Simulation summary

With r²SCAN, we obtain for NaLi3Pt2Bi2 [R3m] a net magnetization of 0.00 Bohr magnetons per atom. With HSE06, we obtain for Mn₄As₂Te [R3̄m, No. 166] a net magnetization of 0.00 Bohr magnetons per atom. Calculations on RbLu₂F₇ [C2/m, No. 12] with r²SCAN+rVV10 yield a net magnetization of 0.00 Bohr magnetons per atom. Calculations on Li₃CuS₂ [R3̄c, No. 167] with r²SCAN yield a net magnetization of 0.00 Bohr magnetons per atom. With GGA-PBE, we obtain for Sc₆AlSnB₂ [Fm3̄m, No. 225] a net magnetization of 0.00 Bohr magnetons per atom. Calculations on Ba₂GaSn₃H [P3m1, No. 156] with r²SCAN yield a net magnetization of 0.00 Bohr magnetons per atom. Calculations on half-Heusler HfIrSb [F-43m] with rev-vdW-DF2 yield a net magnetization of 0.00 Bohr magnetons per atom. Calculations on MoCrB₄ [P6̄m2, No. 187] with r²SCAN yield a net magnetization of 0.00 Bohr magnetons per atom. Calculations on PaGeTe [I4/mmm, No. 139] with r²SCAN (remark: the magnetic order is undecided) yield a net magnetization of 0.00 Bohr magnetons per atom. With r²SCAN, we obtain for GdAu2 [Fddd] a net magnetization of 0.00 Bohr magnetons per atom. Calculations on Fe₂Sn₃S₆ [P31m, No. 157] with r²SCAN yield a net magnetization of 0.00 Bohr magnetons per atom. With r²SCAN, we obtain for CeRh3Si2 [Imma] (remark: the magnetic order is undecided) a net magnetization of 0.15 Bohr magnetons per atom. With r²SCAN+U, we obtain for Ni4CoO5 [I4/m] a net magnetization of 0.00 Bohr magnetons per atom. With HSE06, we obtain for BaMgH4 [Cmcm] a net magnetization of 0.00 Bohr magnetons per atom. With r²SCAN, we obtain for Ba₃SnRe₂O₉ [P4/mmm, No. 123] a net magnetization of 0.00 Bohr magnetons per atom. With r²SCAN, we obtain for Nb2W2Co3 [P6/mmm] a net magnetization of 0.00 Bohr magnetons per atom. Calculations on CdZnPN₃ [Cc, No. 9] with HSEsol yield a net magnetization of 0.00 Bohr magnetons per atom. Calculations on Li₂CoCrS₄ [C2/m, No. 12] with r²SCAN yield a net magnetization of 0.00 Bohr magnetons per atom. Calculations on Lu₂In [Pnma, No. 62] with r²SCAN yield a net magnetization of 0.00 Bohr magnetons per atom. Calculations on SrMnO3 [C2/m] with r²SCAN yield a net magnetization of 0.00 Bohr magnetons per atom. With GGA-PBE, we obtain for Os₃Al₃Si₄ [Im3̄m, No. 229] a net magnetization of 0.00 Bohr magnetons per atom. With r²SCAN, we obtain for Be₄Cr₃O₁₃ [P4̄, No. 81] a net magnetization of 0.00 Bohr magnetons per atom. Calculations on CdAl₂Te₄ [I222, No. 23] with r²SCAN+rVV10 yield a net magnetization of 0.00 Bohr magnetons per atom. Calculations on Sr₂Ni₃O₈ [C2/m, No. 12] with r²SCAN+rVV10 yield a net magnetization of 0.00 Bohr magnetons per atom. With r²SCAN+rVV10, we obtain for Ra(PF₆)₂ [P4̄m2, No. 115] a net magnetization of 0.00 Bohr magnetons per atom. With vdW-DF-cx, we obtain for CaBiS₂I [C2/m, No. 12] a net magnetization of 0.00 Bohr magnetons per atom. With r²SCAN+rVV10, we obtain for KOH·4H₂O [P2₁/c, No. 14] a net magnetization of 0.00 Bohr magnetons per atom. Calculations on Na2Rh3CuB4 [C222] with r²SCAN yield a net magnetization of 0.00 Bohr magnetons per atom. With r²SCAN, we obtain for KBS₂O₈ [C2, No. 5] a net magnetization of 0.00 Bohr magnetons per atom. With PBE+U, we obtain for Ba₂NiSnO₆ [Fm3̄m, No. 225] a net magnetization of 0.00 Bohr magnetons per atom. Calculations on Li₁₁Mn₂Cl₁₅ [Immm, No. 71] with r²SCAN+U+rVV10 yield a net magnetization of 0.00 Bohr magnetons per atom. Calculations on HgZn₂F₆ [Pmn2₁, No. 31] with r²SCAN yield a net magnetization of 0.00 Bohr magnetons per atom.